{"formula": "W2OF8", "sg": "C2/m", "xc": "MS2", "DOS near E_F (about ±0.4 eV) [states/eV per atom]": 0.460}
{"formula": "BaSrAg2P2", "sg": "P-3m1, trigonal", "xc": "DFT-PBEsol", "lowest zone-center optical phonon frequency (negative if imaginary) [cm-1]": 77.24}
{"formula": "rutile SnO2", "xc": "DFT-PBEsol", "remark": "without LO-TO splitting", "highest Γ-point phonon frequency [cm-1]": 733, "measured": "highest zone-centre phonon = 776 cm⁻¹ (rutile, B2g Raman)"}
{"formula": "B1 MgSe", "xc": "r2SCAN+D3(BJ)", "ε(0)": 15.7}
{"formula": "Zr4AgZn", "sg": "P4/mmm, tetragonal", "case": "with the lattice vectors of Ti4AgZn", "xc": "hybrid DFT (HSE06)", "calculated bandgap [eV]": 0.00}
{"formula": "TaTiHfNb3Si4", "sg": "Pm, monoclinic", "xc": "DFT-PBEsol", "DOS near E_F (about ±0.4 eV) [states/eV per atom]": 0.392, "Voigt–Reuss–Hill shear modulus [GPa]": 128.5, "E_VRH [GPa]": 315.4, "largest normal-mode wavenumber at the simulation cell's Brillouin-zone center [cm-1]": 477.0, "mixing enthalpy with respect to P4/m TaTiNb4Si4 and P4/m TaTiHf4Si4 [meV atom⁻¹]": -11.54, "Poisson's ratio (Voigt–Reuss–Hill average)": 0.228}
{"formula": "ordered InSe0.5S0.5", "sg": "R3m, rhombohedral", "xc": "rev-vdW-DF2", "compression modulus [GPa]": 27}
{"formula": "Pd3Au", "sg": "Pmm2, orthorhombic", "xc": "DFT (r2SCAN)", "room-temperature resistivity [μΩ·cm]": 20.2}
{"formula": "Sc2InN3", "sg": "P-3m1, trigonal", "case": "pressure: 4 GPa", "xc": "DFT (LDA)", "calculated bandgap [eV]": 0.92}
{"formula": "NbAsP", "sg": "P4/nmm, tetragonal", "xc": "HSE03", "DOS near E_F (about ±0.2 eV) [states/eV per atom]": 0.362}
{"formula": "Zr3PdAl3Si2", "sg": "P-62m", "xc": "hybrid DFT (HSE06)", "compression modulus [GPa]": 142}
{"formula": "YBiCu2O4", "sg": "P-6m2", "case": "2 + 2 superlattice", "xc": "hybrid DFT (HSE06)", "E_f [eV/atom]": -1.70}
{"formula": "Ca2LaTaSe6", "sg": "R-3, rhombohedral", "xc": "DFT (r2SCAN)", "theoretical density [g/cm3]": 5.043, "average nearest-neighbor distance ⟨d_NN⟩ [Å]": 2.696, "a [Å]": 7.382, "c-axis length [Å]": 18.29, "⟨d⟩ from the Ca site to its 6 NNs [Å]": 2.973}
{"formula": "In2Sc2Zr", "sg": "I4/mmm, tetragonal", "xc": "r2SCAN+SOC", "E_f [eV/atom]": -0.18}
{"formula": "MgTe", "sg": "F-43m, cubic", "xc": "DFT (r2SCAN)", "theoretical density [g/cm3]": 3.733, "average nearest-neighbor distance ⟨d_NN⟩ [Å]": 2.800, "a [Å]": 6.465, "⟨d⟩ from the Te site to its 4 NNs [Å]": 2.800, "measured": "a = 6.42 Å (zincblende); MgTe (wurtzite, P63mc): density = 3.85 g/cm³"}
{"formula": "Li3H3N2", "sg": "Pm, monoclinic", "xc": "DD-r2SCANH", "calculated bandgap [eV]": 4.87}